Simulation summary

We ran DFT-HSE06 on ScTiNO2 (I212121) and found that its calculated electronic band gap is 2.54 eV.